Simulation summary

According to r2SCAN+rVV10, InSb2Te4 (space group #63) has a nearest neighbours (In–Te) of 2.95 Å and a nearest neighbours (Sb–Te) of 3.02 Å.

At the DFT-r2SCAN level, Pd4Au3Bi (space group I4/mmm) shows a nearest neighbours (Pd–Au) of 2.78 Å and a nearest neighbours (Pd–Bi) of 2.83 Å.

According to DFT-r2SCAN, Cs3NaPb2F9 (space group P-3m1) has a nearest neighbours (Pb–F) of 2.27 Å, a nearest neighbours (Na–F) of 2.32 Å and a nearest neighbours (Cs–F) of 3.18 Å.

At the DFT-r2SCAN level, ErRh3Si2 (erbium rhodium silicide) (space group #74) shows a nearest neighbours (Rh–Si) of 2.39 Å and a nearest neighbours (Er–Rh) of 3.03 Å.

According to DFT-r2SCAN, intermetallic Sr2CaAu (space group #62) has a nearest neighbours (Ca–Au) of 2.97 Å and a nearest neighbours (Sr–Au) of 3.24 Å.

At the DFT-r2SCAN level, Li3Mn2ZrSe6 (space group C2/m) shows a nearest neighbours (Mn–Se) of 2.65 Å, a nearest neighbours (Zr–Se) of 2.68 Å and a nearest neighbours (Li–Se) of 2.73 Å.

According to r2SCAN+rVV10, BaAg2GaSe4 (barium silver gallium selenide) (space group #23) has a nearest neighbours (Ga–Se) of 2.40 Å, a nearest neighbours (Ag–Se) of 2.58 Å and a nearest neighbours (Ba–Se) of 3.31 Å.

According to DFT-r2SCAN, La2NiPdGe2 (lanthanum nickel palladium germanide) (space group #187) has a nearest neighbours (Ni–Ge) of 2.45 Å, a nearest neighbours (Pd–Ge) of 2.45 Å and a nearest neighbours (La–Ni) of 3.22 Å.

At the DFT-r2SCAN level, Hf2FeSi2 (space group C2/m) shows a nearest neighbours (Fe–Si) of 2.25 Å and a nearest neighbours (Hf–Si) of 2.68 Å.

At the DFT-r2SCAN level, intermetallic Zn7Ga3 (space group #12) shows a nearest neighbours (Zn–Zn) of 2.48 Å and a nearest neighbours (Zn–Ga) of 2.49 Å.

According to DFT-r2SCAN, Li2PmYS4 (lithium promethium yttrium sulfide) (space group #10) has a nearest neighbours (Li–S) of 2.73 Å, a nearest neighbours (Y–S) of 2.74 Å and a nearest neighbours (Pm–S) of 2.80 Å.

At the r2SCAN+rVV10 level, C17H10N4O5 (space group C2/c) shows a nearest neighbours (H–O) of 1.01 Å, a nearest neighbours (H–N) of 1.02 Å, a nearest neighbours (C–H) of 1.08 Å, a nearest neighbours (C–O) of 1.22 Å, a nearest neighbours (C–N) of 1.30 Å and a nearest neighbours (C–C) of 1.38 Å.

According to r2SCAN+rVV10, Sc3SBr7 (space group #156) has a nearest neighbours (Sc–S) of 2.48 Å and a nearest neighbours (Sc–Br) of 2.65 Å.

According to r2SCAN+rVV10, C10H12ClNO2 (space group #2) has a nearest neighbours (H–N) of 1.01 Å, a nearest neighbours (C–H) of 1.08 Å, a nearest neighbours (C–O) of 1.22 Å, a nearest neighbours (C–N) of 1.37 Å, a nearest neighbours (C–C) of 1.38 Å and a nearest neighbours (C–Cl) of 1.74 Å.

According to r2SCAN+U+rVV10, TlMnSnBr5 (thallium manganese tin bromide) (space group #15) has a nearest neighbours (Mn–Br) of 2.51 Å, a nearest neighbours (Sn–Br) of 2.86 Å and a nearest neighbours (Tl–Br) of 3.20 Å.

At the r2SCAN+U level, Ba3Mn2O5F2 (space group #139) shows a nearest neighbours (Mn–O) of 1.97 Å, a nearest neighbours (Ba–O) of 2.67 Å and a nearest neighbours (Ba–F) of 2.77 Å.

According to DFT-r2SCAN, YNbC2 (yttrium niobium carbide) (space group #166) has a nearest neighbours (Nb–C) of 2.27 Å and a nearest neighbours (Y–C) of 2.48 Å.

According to DFT-r2SCAN, SrCaZnN2 (strontium calcium zinc nitride) (space group #107) has a nearest neighbours (Zn–N) of 1.82 Å, a nearest neighbours (Ca–N) of 2.41 Å and a nearest neighbours (Sr–N) of 2.50 Å.

According to DFT-r2SCAN, SrAlH4I (space group #12) has a nearest neighbours (Al–H) of 1.60 Å, a nearest neighbours (Sr–H) of 2.38 Å and a nearest neighbours (H–I) of 3.35 Å.

At the r2SCAN+rVV10 level, MnPtTe4 (manganese platinum telluride) (space group #12) shows a nearest neighbours (Pt–Te) of 2.69 Å and a nearest neighbours (Mn–Te) of 2.73 Å.

At the r2SCAN+rVV10 level, C25H34O3 (space group #1) shows a nearest neighbours (C–H) of 1.08 Å, a nearest neighbours (C–O) of 1.22 Å and a nearest neighbours (C–C) of 1.34 Å.

According to DFT-r2SCAN, Zr2Pt4AlSi3 (zirconium platinum aluminum silicide) (space group #115) has a nearest neighbours (Pt–Si) of 2.31 Å, a nearest neighbours (Pt–Al) of 2.48 Å and a nearest neighbours (Zr–Si) of 2.90 Å.

At the r2SCAN+rVV10 level, C15H13Br2CoN5S (space group #2) shows a nearest neighbours (C–H) of 1.08 Å, a nearest neighbours (C–N) of 1.15 Å, a nearest neighbours (N–N) of 1.31 Å, a nearest neighbours (C–C) of 1.39 Å, a nearest neighbours (C–S) of 1.71 Å and a nearest neighbours (Co–N) of 1.94 Å.

At the DFT-r2SCAN level, intermetallic Y3ZrAl8 (space group #160) shows a nearest neighbours (Al–Al) of 2.71 Å, a nearest neighbours (Y–Al) of 3.16 Å and a nearest neighbours (Zr–Al) of 3.17 Å.

At the r2SCAN+rVV10 level, C6H4Cu2N4S2 (space group #14) shows a nearest neighbours (C–H) of 1.08 Å, a nearest neighbours (C–N) of 1.17 Å, a nearest neighbours (C–S) of 1.65 Å and a nearest neighbours (Cu–N) of 1.89 Å.

At the DFT-r2SCAN level, Na3Pd3IrO8 (sodium palladium iridium oxide) (space group #12) shows a nearest neighbours (Ir–O) of 1.95 Å, a nearest neighbours (Pd–O) of 2.00 Å and a nearest neighbours (Na–O) of 2.28 Å.

According to DFT-r2SCAN, LiEu3O4 (space group Pnma) has a nearest neighbours (Li–O) of 1.85 Å and a nearest neighbours (Eu–O) of 2.35 Å.

According to r2SCAN+U, Rb2KCrF6 (space group Fm-3m) has a nearest neighbours (Cr–F) of 1.91 Å, a nearest neighbours (K–F) of 2.49 Å and a nearest neighbours (Rb–F) of 3.13 Å.

At the DFT-r2SCAN level, intermetallic Ba2Ag3Zn2 (space group #63) shows a nearest neighbours (Zn–Zn) of 2.65 Å, a nearest neighbours (Ag–Zn) of 2.73 Å and a nearest neighbours (Ba–Ag) of 3.30 Å.

According to DFT-r2SCAN, intermetallic LaY2Pd2Al7 (space group #166) has a nearest neighbours (Pd–Al) of 2.60 Å, a nearest neighbours (Al–Al) of 2.72 Å, a nearest neighbours (La–Pd) of 3.21 Å and a nearest neighbours (Y–Al) of 3.24 Å.

At the DFT-r2SCAN level, PrCuSi (praseodymium copper silicide) (space group #194) shows a nearest neighbours (Cu–Si) of 2.41 Å and a nearest neighbours (Pr–Cu) of 3.17 Å.

At the DFT-r2SCAN level, Mg2Ni3Cu (space group R-3m) shows a nearest neighbours (Ni–Ni) of 2.40 Å, a nearest neighbours (Ni–Cu) of 2.41 Å and a nearest neighbours (Mg–Ni) of 2.81 Å.